Computed values

Formula; Space group; Theory; Hole mass (harmonic mean over directions) [m_e]
C8PbSi7; R3m, rhombohedral; GFN1-xTB (tight binding); 1.508
YSc2N3; P-3m1; r²SCAN; 0.363